KTa0.75Nb0.25O3/K0.5Na0.5TaO3 interface on K0.5Na0.5TaO3(001) by a dielectric-dependent hybrid with spin–orbit coupling => ΔEv (KTa0.75Nb0.25O3 relative to K0.5Na0.5TaO3) 0.051 eV, calculated bandgap of KTa0.75Nb0.25O3 3.514 eV, calculated bandgap of K0.5Na0.5TaO3 3.946 eV
a-La2Si2O7 on top of 4H-SiC by dielectric-dependent PBE0 (remark: a learned potential made the glass) => calculated band gap of the dielectric 6.752 eV